OFR2 predicts that monoclinic Nb2Ta3 (C2/m, monoclinic) has a mean atomic volume of 17.8 Å^3/atom. r²SCAN predicts that BaSrCd4N4 (C2/m) has a mean atomic volume of 17.2 Å^3/atom.